DFT results

Within r2SCAN meta-GGA, Mg4Pt2PdIn (C2/m) is found to have a density of states within about 0.4 eV of the Fermi level of 0.275 states/eV per atom.
In3Al2BAs6 (Cm) was studied in PET-OMAD-S (machine-learned potential), where its energy of formation equals -0.1 eV/atom.